Crystal  Symmetry  Method  Total energy with respect to the Pm3̄m structure [meV atom⁻¹]
lead hafnate  P4mm  MACE-MPA-0 (machine-learned potential)  -22.30
SrTiO3  Amm2  DFT (PBE)  -1.35